Computed values

- F-43m AlSb host with silicon incorporated at 3.12% of the aluminum lattice positions (5.4×10²⁰ cm⁻³), non-SOC calculation, ordered array of charge-neutral dopants, undoped r2SCAN+rVV10 cell parameters: HSE06 on r2SCAN geometries (remark: not checked against measurements; a negative gap means that bands overlap) calculated doped-supercell band gap (filled to empty bands, sampled k-points) -0.105 eV
- 4H-SiC (P63mc) doped with 7.6×10²⁰ cm⁻³ O (1.56% of the C sublattice), dopants: neutral and periodic, site: quasi-cubic, neighbors: 4 Si, lattice: undoped r2SCAN, site symmetry: m, SOC: off: TASK on r2SCAN geometries (remark: not checked against measurements; another form is close in energy, and other methods may prefer it; other states lie between the host-like edges) calculated doped-supercell band gap (filled to empty bands, sampled k-points) 1.771 eV
- InAlP2 (P-4m2) with C on 12.5% of the Al sites (1.4×10²¹ cm⁻³), ordered alloy, periodic array of neutral dopants, at the undoped r2SCAN lattice, site symmetry m, no spin-orbit coupling: HSE06 on r2SCAN geometries (remark: not checked against measurements; another form is close in energy, and other methods may prefer it) calculated doped-supercell band gap (filled to empty bands, sampled k-points) 1.072 eV
- substitutionally O-doped InAlP<sub>2</sub> (P-4m2, 1.56% of P sites, 3.4×10²⁰ cm⁻³), ordered alloy, periodic dopants in charge state q = 0, undoped lattice parameters from r2SCAN, w/o SOC: TASK on r2SCAN geometries (remark: not checked against measurements; other states lie between the host-like edges) calculated doped-supercell band gap (filled to empty bands, sampled k-points) 0.938 eV